Calculations on BiGaTe (Pm) with r2SCAN+rVV10 and r2SCAN yield an elastic constant C11 of 50.6 GPa, an elastic constant C12 of 17.2 GPa, an elastic constant C13 of 8.0 GPa, an elastic constant C22 of 67.8 GPa, an elastic constant C23 of 10.0 GPa and an elastic constant C33 of 27.7 GPa.